Relaxed structures from a DFT study of O on Sb's site at the Sb core of the 30° Shockley partial in GaSb (F-43m)

They can include metastable forms and reference structures, such as a clean host or a free molecule. Learned potentials proposed many of the starting structures, and made any amorphous part.

The defect in the dipole's cell (Ga288OSb287), relaxed in r2SCAN:
576
Lattice="23.1983 -21.2788 1.0439 21.9976 21.2788 -0.9209 0 0 17.3492" pbc="T T T"
Sb 13.527 10.185 -0.39
Ga 16.047 11.057 -0.252
Ga 31.076 11.105 -0.326
Sb 18.589 6.626 -0.201
Sb 26.129 6.633 -0.17
Ga 21.103 7.505 -0.169
Ga 28.624 7.523 -0.229
Sb 21.083 10.163 -0.182
Sb 28.596 10.18 -0.235
Ga 23.591 11.049 -0.18
Sb 16.074 13.721 -0.223
Ga 18.596 14.598 -0.151
Ga 26.101 14.6 -0.18
Ga 18.643 3.97 -0.133
Ga 26.197 3.977 -0.11
Sb 23.6 13.706 -0.142
Sb 18.664 17.257 -0.059
Sb 26.13 17.25 -0.096
Ga 23.812 0.431 0.046
Ga 21.188 18.153 -0.037
Sb 13.818 -0.505 0.104
Ga 14.015 -3.139 0.303
Ga 29.064 -3.098 0.263
Sb 31.694 -7.512 0.436
Ga 11.559 -6.648 0.442
Sb 11.536 -3.995 0.417
Sb 34.227 -3.879 0.433
Ga 34.211 -6.568 0.535
Sb 9.077 -7.536 0.629
Ga 6.61 -3.097 0.772
Ga 36.774 -3.036 0.928
Sb 6.782 -0.447 0.92
Ga 4.309 0.461 0.98
Sb 44.614 -0.459 1.173
Ga 42.134 0.445 1.246
Sb 4.618 3.099 1.305
Sb 36.938 -0.389 1.41
Ga 7.209 3.886 1.387
Sb 7.216 6.578 1.479
Ga 37.317 4.066 1.619
Sb 37.353 6.708 1.654
Ga 9.73 7.485 1.697
Sb 34.833 3.224 1.824
Ga 32.36 7.584 1.792
Sb 32.337 10.226 1.813
Ga 12.258 11.09 1.753
Sb 12.367 3.06 1.853
Sb 14.814 6.64 1.868
Sb 29.886 6.647 1.93
Sb 17.313 10.179 1.932
Ga 27.339 11.049 1.943
Sb 10.199 -0.523 2.041
Ga 14.861 3.981 1.965
Ga 29.945 3.989 2.001
Sb 22.365 6.622 2.009
Ga 17.328 7.518 1.957
Ga 24.868 7.506 2
Sb 24.84 10.161 1.987
Ga 19.828 11.056 1.984
Sb 19.845 13.716 2.022
Sb 27.332 13.7 1.976
Ga 22.357 14.601 2.036
Sb 32.519 -0.435 2.129
Sb 19.921 3.088 2.059
Sb 27.46 3.092 2.062
Ga 22.428 3.966 2.072
Sb 22.41 17.259 2.129
Ga 24.919 18.159 2.098
Sb 25.12 -0.456 2.204
Sb 17.523 -0.449 2.234
Ga 20.03 0.435 2.211
Ga 27.615 0.436 2.164
Ga 22.783 -17.273 2.347
Ga 12.618 0.434 2.262
Sb 20.274 -18.167 2.382
Sb 22.844 -14.616 2.433
Ga 25.36 -13.739 2.443
Sb 20.327 -7.522 2.449
Ga 22.83 -6.644 2.437
Sb 22.764 -3.988 2.362
Ga 17.732 -3.097 2.379
Ga 25.269 -3.11 2.37
Ga 17.851 -13.703 2.493
Sb 17.853 -11.053 2.514
Sb 25.377 -11.078 2.475
Ga 20.353 -10.177 2.471
Ga 27.896 -10.206 2.524
Sb 27.883 -7.541 2.494
Ga 15.303 -6.651 2.522
Sb 15.257 -4.003 2.471
Sb 30.352 -3.982 2.476
Ga 32.862 -3.054 2.529
Ga 12.829 -10.148 2.628
Sb 12.796 -7.49 2.63
Ga 30.396 -6.645 2.576
Ga 10.285 -3.118 2.587
Sb 32.946 -11.11 2.69
Sb 35.478 -7.506 2.739
Ga 34.81 0.71 2.662
Ga 7.827 -6.692 2.825
Sb 7.835 -4.055 2.879
Ga 38.01 -6.656 2.979
Sb 38.067 -3.992 3.07
Ga 40.615 -3.126 3.161
Sb 3.109 -0.453 3.179
Ga 8.023 0.445 3.162
Ga 0.622 0.448 3.266
Sb 40.893 -0.469 3.399
Ga 38.425 0.401 3.507
Sb 8.415 3.058 3.618
Sb 38.541 3.096 3.733
Ga 36.105 7.592 3.833
Ga 10.988 3.873 3.945
Sb 10.995 6.567 3.905
Ga 33.627 4.18 3.982
Sb 33.588 6.789 3.973
Ga 13.511 7.499 4.009
Sb 13.517 10.179 3.953
Ga 31.091 11.063 4.013
Sb 18.596 6.63 4.141
Ga 28.63 7.522 4.105
Sb 28.595 10.173 4.101
Ga 16.039 11.061 4.088
Sb 16.061 13.729 4.121
Sb 16.148 3.09 4.166
Sb 31.207 3.097 4.154
Ga 18.658 3.972 4.216
Ga 26.195 3.969 4.225
Sb 26.135 6.625 4.165
Ga 21.105 7.507 4.173
Sb 21.084 10.165 4.155
Ga 23.59 11.048 4.159
Sb 23.6 13.706 4.196
Ga 18.585 14.599 4.194
Ga 26.102 14.593 4.163
Sb 26.144 17.25 4.245
Ga 31.273 0.413 4.307
Sb 23.701 3.084 4.25
Sb 18.642 17.259 4.293
Ga 21.163 18.154 4.31
Sb 21.354 -0.452 4.37
Sb 28.801 -0.455 4.388
Ga 16.265 0.441 4.409
Ga 23.85 0.43 4.358
Sb 24.022 -18.166 4.509
Ga 26.551 -17.275 4.519
Sb 19.006 -3.987 4.544
Ga 21.499 -3.104 4.519
Sb 13.765 -0.471 4.514
Ga 19.028 -17.27 4.567
Sb 19.088 -14.612 4.643
Sb 26.613 -14.617 4.616
Ga 21.591 -13.727 4.608
Sb 21.603 -11.068 4.638
Ga 24.113 -10.191 4.639
Sb 24.091 -7.532 4.616
Ga 26.603 -6.659 4.646
Ga 19.069 -6.642 4.616
Sb 26.542 -4.001 4.563
Ga 13.986 -3.116 4.628
Ga 29.049 -3.102 4.606
Ga 29.147 -13.763 4.676
Sb 29.17 -11.088 4.703
Ga 16.602 -10.176 4.693
Sb 16.575 -7.529 4.675
Sb 14.103 -11.046 4.765
Ga 31.688 -10.186 4.829
Sb 31.7 -7.506 4.771
Ga 11.534 -6.612 4.819
Sb 11.488 -3.943 4.811
Sb 34.248 -3.879 4.767
Ga 34.221 -6.567 4.869
Sb 9.07 -7.569 4.969
Ga 6.653 -3.154 5.099
Ga 36.818 -3.077 5.244
Ga 34.899 0.706 5.178
Sb 6.836 -0.492 5.311
Ga 4.37 0.453 5.364
Sb 44.534 -0.456 5.54
Ga 42.051 0.448 5.628
Sb 37.186 -0.457 5.693
Sb 4.592 3.11 5.651
Ga 7.129 3.999 5.745
Sb 7.191 6.654 5.835
Ga 37.343 4.079 5.914
Sb 37.358 6.721 5.985
Ga 9.728 7.497 6.033
Sb 34.874 3.208 6.074
Ga 12.257 11.099 6.093
Sb 12.318 3.026 6.2
Sb 14.796 6.618 6.208
Ga 32.351 7.58 6.178
Sb 32.337 10.215 6.177
Ga 14.84 3.95 6.297
Ga 29.933 3.986 6.301
Sb 22.372 6.624 6.347
Sb 29.876 6.642 6.271
Ga 17.315 7.505 6.293
Ga 24.873 7.503 6.334
Sb 17.306 10.168 6.267
Sb 24.838 10.156 6.324
Ga 19.822 11.045 6.321
Ga 27.336 11.035 6.283
Sb 27.324 13.684 6.32
Sb 32.743 -0.376 6.41
Sb 19.942 3.089 6.401
Sb 27.449 3.088 6.402
Ga 22.441 3.968 6.412
Sb 19.842 13.705 6.357
Ga 22.352 14.593 6.373
Ga 24.912 18.153 6.432
Sb 17.627 -0.455 6.541
Ga 20.107 0.438 6.527
Ga 27.558 0.432 6.544
Sb 22.406 17.251 6.459
Sb 25.076 -0.463 6.567
Sb 20.257 -18.164 6.724
Ga 22.769 -17.27 6.688
Sb 22.761 -3.992 6.704
Ga 17.746 -3.107 6.704
Ga 25.264 -3.117 6.712
Ga 12.555 0.415 6.739
Sb 22.838 -14.613 6.772
Ga 17.859 -13.703 6.826
Ga 25.353 -13.728 6.785
Sb 25.377 -11.068 6.813
Ga 20.355 -10.177 6.812
Sb 20.323 -7.522 6.791
Sb 27.892 -7.53 6.83
Ga 15.315 -6.661 6.846
Ga 22.827 -6.648 6.779
Sb 15.266 -4.01 6.777
Sb 30.375 -3.959 6.808
Sb 17.854 -11.054 6.855
Ga 12.844 -10.205 6.948
Ga 27.899 -10.197 6.861
Sb 12.828 -7.565 6.93
Ga 30.409 -6.628 6.911
Ga 32.891 -3.014 6.851
Sb 32.946 -11.101 7.028
Sb 35.474 -7.499 7.083
Ga 10.298 -3.247 7.104
Ga 7.818 -6.724 7.162
Sb 7.814 -4.089 7.249
Ga 38.004 -6.648 7.332
Sb 38.048 -3.982 7.439
Ga 40.592 -3.11 7.515
Sb 3.077 -0.456 7.501
Ga 7.916 0.481 7.543
Ga 0.614 0.454 7.579
Sb 10.274 -0.66 7.72
Sb 40.785 -0.445 7.799
Ga 38.292 0.491 7.944
Sb 8.389 3.088 7.923
Sb 38.514 3.155 8.083
Sb 10.985 6.575 8.244
Ga 36.105 7.585 8.18
Ga 10.976 3.887 8.291
Ga 33.64 4.017 8.298
Sb 33.622 6.675 8.304
Ga 13.506 7.498 8.346
Sb 13.516 10.178 8.289
Ga 28.62 7.507 8.448
Sb 28.589 10.158 8.441
Ga 16.04 11.052 8.425
Ga 31.073 11.069 8.353
Sb 16.16 3.084 8.497
Sb 31.172 3.124 8.482
Ga 18.661 3.98 8.547
Sb 18.599 6.635 8.475
Sb 26.125 6.623 8.507
Ga 21.109 7.509 8.509
Sb 21.083 10.166 8.494
Ga 23.589 11.046 8.498
Sb 16.07 13.718 8.455
Sb 23.591 13.702 8.536
Ga 18.593 14.596 8.528
Ga 26.091 14.588 8.502
Ga 31.397 0.479 8.553
Sb 23.701 3.081 8.595
Ga 26.194 3.97 8.567
Sb 26.119 17.24 8.584
Sb 18.659 17.256 8.619
Ga 21.182 18.153 8.647
Sb 21.321 -0.454 8.742
Sb 28.9 -0.447 8.685
Ga 16.445 0.444 8.718
Ga 23.814 0.426 8.723
Sb 24.009 -18.163 8.848
Sb 14.004 -0.486 8.798
Ga 19.029 -17.267 8.918
Ga 26.53 -17.269 8.866
Sb 18.999 -3.989 8.886
Sb 26.553 -3.998 8.901
Ga 21.492 -3.106 8.86
Ga 29.062 -3.099 8.938
Sb 19.086 -14.609 8.987
Sb 26.605 -14.612 8.956
Ga 21.593 -13.729 8.953
Ga 29.129 -13.735 9.041
Sb 21.608 -11.069 8.978
Ga 16.593 -10.183 9.032
Ga 24.118 -10.191 8.983
Sb 16.563 -7.533 9.016
Sb 24.098 -7.531 8.956
Ga 26.614 -6.661 8.987
Ga 19.058 -6.644 8.959
Ga 14.03 -3.146 8.954
Sb 29.162 -11.071 9.054
Sb 14.086 -11.041 9.128
Sb 31.694 -7.507 9.112
Sb 11.619 -4.206 9.144
Sb 34.228 -3.876 9.109
Ga 31.687 -10.187 9.171
Ga 11.605 -6.815 9.153
Ga 34.212 -6.565 9.212
Sb 9.078 -7.583 9.304
Ga 6.609 -3.139 9.437
Ga 36.775 -3.034 9.603
Sb 6.651 -0.47 9.638
Ga 4.219 0.462 9.733
Sb 44.61 -0.461 9.883
Ga 42.133 0.444 9.939
Sb 4.571 3.106 9.989
Sb 36.941 -0.387 10.082
Ga 7.122 3.971 10.089
Sb 7.185 6.631 10.178
Ga 37.319 4.067 10.296
Sb 37.352 6.709 10.333
Ga 9.72 7.482 10.381
Ga 12.254 11.088 10.432
Sb 12.347 3.034 10.521
Sb 34.833 3.225 10.5
Sb 14.805 6.628 10.539
Ga 32.359 7.58 10.473
Sb 32.337 10.221 10.5
Sb 10.335 -0.662 10.642
Ga 14.849 3.967 10.622
Sb 29.885 6.644 10.609
Ga 17.321 7.512 10.629
Sb 17.309 10.173 10.608
Ga 27.339 11.044 10.617
Sb 27.334 13.693 10.65
Sb 19.928 3.087 10.741
Sb 27.459 3.09 10.739
Ga 29.945 3.986 10.679
Sb 22.367 6.622 10.687
Ga 24.869 7.505 10.676
Sb 24.84 10.159 10.663
Ga 19.824 11.052 10.661
Sb 19.843 13.712 10.7
Ga 22.355 14.598 10.718
Sb 32.517 -0.434 10.803
Ga 27.613 0.434 10.841
Ga 22.431 3.967 10.751
Sb 22.41 17.256 10.807
Ga 24.919 18.156 10.783
Sb 25.119 -0.458 10.884
Ga 12.711 0.417 10.908
Ga 20.069 0.436 10.913
Ga 22.781 -17.273 11.04
Sb 22.764 -3.989 11.041
Ga 25.269 -3.113 11.047
Sb 17.577 -0.453 10.957
Sb 20.273 -18.167 11.065
Sb 22.844 -14.616 11.117
Ga 25.361 -13.741 11.138
Ga 20.354 -10.178 11.148
Sb 20.327 -7.523 11.126
Ga 22.831 -6.646 11.114
Sb 15.277 -4.014 11.124
Ga 17.752 -3.104 11.053
Ga 17.852 -13.705 11.17
Sb 17.852 -11.054 11.193
Sb 25.377 -11.079 11.16
Ga 27.898 -10.214 11.224
Sb 27.883 -7.547 11.181
Ga 15.311 -6.662 11.195
Sb 30.35 -3.982 11.151
Ga 10.334 -3.243 11.24
Ga 32.86 -3.053 11.204
Ga 12.84 -10.185 11.335
Ga 30.394 -6.645 11.255
Ga 34.81 0.71 11.334
Sb 32.943 -11.111 11.369
Sb 12.819 -7.538 11.365
Sb 35.476 -7.508 11.416
Ga 7.828 -6.703 11.486
Sb 7.845 -4.072 11.549
Ga 38.008 -6.657 11.657
Sb 38.064 -3.993 11.747
Ga 8.073 0.362 11.749
Ga 40.612 -3.128 11.841
Sb 3.117 -0.466 11.938
Ga 0.632 0.442 11.986
Sb 40.887 -0.472 12.083
Ga 38.42 0.4 12.186
Sb 8.431 3 12.213
Sb 38.541 3.094 12.41
Ga 36.108 7.583 12.522
Ga 10.973 3.839 12.626
Sb 10.991 6.54 12.578
Sb 13.513 10.163 12.628
Ga 33.627 4.179 12.66
Sb 33.589 6.788 12.653
Ga 13.501 7.479 12.684
Ga 31.092 11.087 12.695
Sb 16.127 3.079 12.834
Sb 31.208 3.097 12.831
Sb 18.589 6.622 12.814
Sb 26.139 6.632 12.842
Ga 21.101 7.505 12.848
Ga 28.633 7.532 12.784
Sb 21.085 10.163 12.831
Sb 28.6 10.187 12.779
Ga 16.032 11.05 12.765
Ga 23.593 11.052 12.836
Sb 16.058 13.72 12.797
Ga 26.117 14.606 12.838
Sb 23.706 3.087 12.929
Ga 18.645 3.966 12.89
Ga 26.199 3.974 12.902
Sb 23.613 13.709 12.872
Ga 18.582 14.592 12.872
Sb 26.178 17.257 12.911
Ga 23.86 0.433 13.046
Ga 31.273 0.413 12.982
Sb 18.642 17.253 12.97
Ga 21.163 18.148 12.988
Sb 21.368 -0.45 13.071
Sb 28.801 -0.455 13.064
Ga 16.242 0.437 13.101
Sb 24.029 -18.17 13.201
Ga 19.027 -17.271 13.249
Ga 26.565 -17.292 13.236
Sb 19.008 -3.989 13.228
Sb 26.542 -4 13.242
Ga 21.5 -3.104 13.2
Sb 13.725 -0.489 13.201
Sb 19.087 -14.612 13.322
Sb 26.617 -14.632 13.312
Ga 21.59 -13.727 13.29
Sb 21.603 -11.068 13.316
Ga 24.112 -10.191 13.32
Sb 24.09 -7.532 13.295
Ga 26.602 -6.659 13.327
Ga 19.071 -6.642 13.296
Ga 14.007 -3.122 13.267
Ga 29.048 -3.102 13.283
Ga 29.158 -13.798 13.418
Sb 29.174 -11.113 13.408
Ga 16.603 -10.172 13.373
Sb 16.576 -7.524 13.357
Sb 31.698 -7.511 13.447
Sb 34.245 -3.882 13.442
Sb 14.11 -11.058 13.47
Ga 31.686 -10.192 13.51
Ga 11.527 -6.581 13.523
Ga 34.217 -6.57 13.545
Sb 11.503 -3.891 13.51
Sb 9.069 -7.538 13.651
Ga 6.663 -3.057 13.724
Ga 34.895 0.704 13.85
Ga 36.815 -3.08 13.919
Ga 4.617 0.373 14.043
Sb 7.162 -0.488 14.097
Sb 44.523 -0.463 14.232
Ga 42.043 0.448 14.313
Sb 4.651 3.049 14.336
Sb 37.179 -0.46 14.369
Ga 7.234 3.802 14.464
Sb 7.238 6.519 14.545
Ga 37.343 4.071 14.592
Sb 34.874 3.204 14.749
Sb 37.362 6.711 14.666
Ga 9.733 7.479 14.708
Ga 12.255 11.09 14.766
Sb 12.214 2.859 14.882
Sb 14.758 6.548 14.878
Sb 29.879 6.65 14.947
Ga 32.353 7.591 14.854
Sb 17.291 10.138 14.94
Sb 32.337 10.23 14.854
Ga 14.76 3.849 14.965
Ga 29.936 3.992 14.977
Sb 22.38 6.634 15.02
Ga 17.283 7.464 14.964
Ga 24.884 7.525 15.008
Sb 24.862 10.186 14.998
Ga 19.811 11.029 14.995
Ga 27.365 11.092 14.957
Sb 19.84 13.693 15.031
Sb 27.383 13.757 14.993
Ga 22.353 14.588 15.045
Sb 32.742 -0.378 15.084
Sb 19.937 3.094 15.074
Sb 27.453 3.092 15.078
Ga 22.44 3.976 15.085
Sb 22.419 17.246 15.129
Ga 24.929 18.152 15.094
Sb 17.593 -0.453 15.231
Sb 25.085 -0.459 15.248
Ga 20.084 0.442 15.212
Ga 27.566 0.435 15.222
Sb 20.259 -18.165 15.404
Ga 22.773 -17.273 15.372
Sb 22.761 -3.99 15.384
Ga 17.733 -3.106 15.382
Ga 25.264 -3.112 15.389
Ga 12.193 0.133 15.381
Sb 22.839 -14.615 15.451
Ga 17.858 -13.7 15.503
Ga 25.354 -13.733 15.469
Sb 17.854 -11.051 15.533
Sb 25.378 -11.072 15.492
Ga 20.354 -10.175 15.489
Ga 27.9 -10.2 15.547
Sb 20.324 -7.521 15.47
Sb 27.892 -7.533 15.509
Ga 15.311 -6.641 15.523
Ga 22.827 -6.646 15.456
Sb 15.248 -3.991 15.456
Sb 30.375 -3.961 15.482
Ga 32.89 -3.016 15.526
Ga 12.838 -10.176 15.635
Sb 12.818 -7.526 15.628
Ga 30.408 -6.63 15.586
Sb 32.945 -11.116 15.701
Ga 10.349 -2.76 15.7
O 10.491 -0.795 15.74
Sb 35.471 -7.506 15.756
Ga 7.884 -6.574 15.842
Sb 7.891 -3.897 15.901
Ga 38 -6.652 16.006
Sb 38.045 -3.986 16.113
Sb 3.143 -0.462 16.124
Ga 40.589 -3.114 16.189
Ga 0.665 0.45 16.233
Sb 40.771 -0.45 16.473
Ga 38.282 0.488 16.62
Sb 8.606 2.86 16.663
Sb 38.513 3.149 16.759
Ga 9.107 0.113 16.869
Sb 11.021 6.602 16.913
Ga 36.105 7.586 16.853
Ga 11.03 3.935 16.974
Ga 33.641 4.017 16.971
Sb 33.624 6.676 16.976
Ga 13.53 7.511 17.017
Ga 31.401 0.48 17.228
Sb 16.13 3.08 17.168
Sb 31.174 3.125 17.156
Sb 23.702 3.087 17.267
Sb 21.318 -0.45 17.413
Sb 28.907 -0.446 17.361
Ga 16.296 0.436 17.355
Sb 24.038 -18.167 17.519
Ga 26.572 -17.291 17.528
Ga 21.485 -3.104 17.535
Ga 19.025 -17.267 17.59
Sb 26.622 -14.629 17.625
Ga 21.589 -13.727 17.626
Sb 24.099 -7.529 17.629
Ga 19.056 -6.639 17.634
Sb 18.989 -3.984 17.564
Sb 26.554 -3.992 17.574
Sb 19.084 -14.609 17.661
Ga 29.157 -13.777 17.704
Sb 21.607 -11.068 17.652
Sb 29.172 -11.1 17.722
Ga 16.591 -10.173 17.707
Ga 24.116 -10.188 17.655
Sb 16.558 -7.521 17.692
Ga 26.612 -6.653 17.658
Sb 14.088 -11.038 17.798
Ga 31.688 -10.193 17.841
